Computed values

We ran rev-vdW-DF2//r2SCAN+rVV10 on the etch step (*C)3SiH + HCl(g) → (*C)3SiCl + H2(g) (HCl replacing H) on 4H-SiC(0001) with a monolayer of H (one on each outermost Si atom) (0.98 nm² cell) (remark: r2SCAN+rVV10 missed its lab check on barriers; on the hexagonally stacked one of this polytype's two terraces) and found that its intrinsic activation barrier (referenced to the adsorbed reactants) is 1.61 eV, its relative TS energy (separated reactants = 0) is 1.49 eV, its energy barrier for the back reaction from the adsorbed product complex is 2.49 eV and its effective activation energy E$_a$,eff (largest rise from any state to any subsequent state, desorption included) is 1.61 eV.
When the Ta-terminated rock-salt TaN(111) / CsCl-type NiAl(110) junction (listed from the bottom up, matched at 11:8 surface cells, strained by up to 1.8%, each crystal's close-packed rows turned from the last one's by 8°) is calculated with LAK + Landauer transport (remark: the same calculation in r2SCAN missed its lab check on sharp joins of pure metals; an idealized interface), the resistance-area product is 1.62 fΩ m², the average reflection probability for electrons incident from the lower TaN is 75.1 %, the mean backscattering probability for electrons from the upper NiAl is 59.7 % and the Landauer conductance per unit cross-sectional area is 0.4150 ×10¹⁵ S/m².
We ran DFT-r2SCAN on an O atom (bonded to 2 In and 1 Ga at 1.90 to 2.14 Å) in amorphous In-Ga-Zn oxide (In:Ga:Zn = 2:1:1) (defect-free, quenched sample 3) (remark: such values missed their lab check; a learned potential made the glass) and found that its C_Q(¹⁷O) is 4.13 MHz and its η (EFG) is 0.81.
We ran r2SCAN+rVV10 on the reaction H* + H* → H2(g) (recombinative desorption) at the two atoms of the upper terrace's last dimer (Ge-H and Ge-H) on otherwise adsorbate-free Si(001)-(2×1) slab containing rebonded SB steps (4.73 nm² cell) (remark: a structure isn't fully relaxed; the steps were kept buckled, though a level form with spins is lower in some methods) and found that its zero-point energy correction to the reaction energy to the separated products is -0.14 eV.
When a free-standing (0001) nanofilm (thickness 0.99 nm) of hexagonal Co (cobalt) [P6$_3$/mmc] (5 atomic layers) is calculated with RPBE on rescaled PBEsol geometries (remark: a lower magnetic state may have been missed), the density of states at the Fermi level is 1.18 states/(eV atom).
When a C–C defect pair (C$_\text{i}$–C$_\text{i}$) in cubic C (carbon) [Fd-3m] (charge +1, spin 1/2, about C2h symmetry, nucleus: C with 4 C at 1.55 to 1.65 Å, 2.4 Å from the atom with the most spin, mean of 2 alike) is calculated with DFT-HSE06, the ¹³C isotropic hyperfine parameter a$_{iso}$ is 40.1 MHz, the dipolar ¹³C hyperfine coupling constant T (A∥ = a$_{iso}$ + 2T) is 1.40 MHz, the integrated spin magnetization in the atom's Voronoi volume is 0.015 electrons, the PAW-sphere s spin population of the atom is 0.005 electrons and the spin-up minus spin-down p occupation in the atom's PAW sphere is 0.004 electrons.
We ran PBE0-D3(BJ)//ωB97X-D3(BJ) on the gas-phase electron-impact dissociative ionization e + HfCl$_3$(O$_2$CH) → HfCl$_3$⁺ + O$_2$CH + 2e (remark: not checked against measurements) and found that its thermochemical onset at 0 K is 13.16 eV.
We ran DFT-r2SCAN on Ir at the Al position in α-aluminum oxide [R-3c] (net spin 1 μB at charge +1 and 0 μB at charge 0) (remark: such values missed their lab check) and found that its PL FWHM (0 K, electron capture, initial charge +1) is 0.70 eV.